First-principles data

h-BN (monolayer, free-standing), defect: O_N by r2SCAN+rVV10 (remark: not checked against measurements) → formation energy when neutral (from O2 gas and N2 gas) 1.39 eV
Si_W in free-standing monolayer 2H-WSe2 by r2SCAN+rVV10 (remark: not checked against measurements) → formation energy when neutral (from diamond-structure Si and bcc W) 3.48 eV
Zn_W in free-standing monolayer 2H-WS2 by rev-vdW-DF2 (remark: not checked against measurements) → E_form (neutral, hcp Zn and bcc W references) 5.09 eV
Ga on S's site in free-standing monolayer 2H-MoS2 by rev-vdW-DF2 (remark: a lower bound, as the guest's own compounds aren't counted; not checked against measurements) → E^f[D^0] at the Mo-rich limit, with solid Ga as the Ga reservoir 1.72 eV, E^f[D^0] at the S-rich limit, with solid Ga as the Ga reservoir 3.06 eV
In on Se's site in free-standing monolayer 2H-MoSe2 by r2SCAN+rVV10 (remark: not checked against measurements) → E_form of the neutral defect relative to elemental solid In and solid Se 2.93 eV
titanium atom replacing molybdenum next to a missing tellurium atom in a free-standing 2H-MoTe2 monolayer by HSE06 (remark: a lower bound, as the guest's own compounds aren't counted; not checked against measurements) → formation enthalpy of the neutral defect, ΔH_f(q = 0), Mo-rich, Ti chemical potential set by hcp Ti 1.18 eV, formation enthalpy of the neutral defect, ΔH_f(q = 0), Te-rich, Ti chemical potential set by hcp Ti 0.68 eV
Ir on Pd's site in free-standing monolayer PdS2 (pentagonal) by rev-vdW-DF2 (remark: a lower bound, as the guest's own compounds aren't counted; not checked against measurements) → defect formation energy in the neutral charge state, S-rich limit, bulk fcc Ir as the Ir reservoir 0.51 eV, defect formation energy in the neutral charge state, Pd-rich limit, bulk fcc Ir as the Ir reservoir 1.09 eV
In-site Mg in free-standing InSe single layer by HSE06 (remark: a lower bound, as the guest's own compounds aren't counted; not checked against measurements) → formation enthalpy of the neutral defect, ΔH_f(q = 0), In-rich, Mg chemical potential set by hcp Mg 0.00 eV, formation enthalpy of the neutral defect, ΔH_f(q = 0), Se-rich, Mg chemical potential set by hcp Mg -1.29 eV
Ag substituting for Sn in free-standing monolayer 1T-SnS2 by rev-vdW-DF2 (remark: a lower bound, as the guest's own compounds aren't counted; not checked against measurements) → defect formation energy in the neutral charge state, Sn-rich limit, bulk fcc Ag as the Ag reservoir 2.56 eV, defect formation energy in the neutral charge state, S-rich limit, bulk fcc Ag as the Ag reservoir 1.45 eV
N on Se's site in free-standing monolayer SnSe (puckered) by r2SCAN+rVV10 (remark: not checked against measurements) → formation energy of the neutral defect relative to gas-phase N2 and solid Se 2.42 eV
W substituting for Zr in free-standing monolayer 1T-ZrS2 by HSE06 (remark: a lower bound, as the guest's own compounds aren't counted; not checked against measurements) → formation energy of the neutral defect under Zr-rich conditions, with μ_W referenced to bcc W 4.50 eV, formation energy of the neutral defect under S-rich conditions, with μ_W referenced to bcc W -0.79 eV
Y on Pd's site in free-standing monolayer PdSe2 (pentagonal) by rev-vdW-DF2 (remark: a lower bound, as the guest's own compounds aren't counted; not checked against measurements) → formation enthalpy of the neutral defect, ΔH_f(q = 0), Se-rich, Y chemical potential set by hcp Y -2.19 eV, formation enthalpy of the neutral defect, ΔH_f(q = 0), Pd-rich, Y chemical potential set by hcp Y -1.81 eV
Bi adatom on free-standing monolayer GaSe by r2SCAN+rVV10 (remark: not checked against measurements) → E^f[X^0] with μ_Bi fixed at bulk elemental Bi 2.31 eV
P on As's site in free-standing monolayer arsenene (buckled honeycomb) by rev-vdW-DF2 (remark: not checked against measurements) → formation energy when neutral (from black P and solid As) 0.08 eV, formation energy when neutral (with As from the monolayer itself and the rest from the elements) 0.20 eV
F substituting for Se in free-standing monolayer 1T-PtSe2 by rev-vdW-DF2 (remark: a lower bound, as the guest's own compounds aren't counted; not checked against measurements) → E_form of the neutral defect, Pt-rich, F reference: F2 gas -1.18 eV, E_form of the neutral defect, Se-rich, F reference: F2 gas -0.74 eV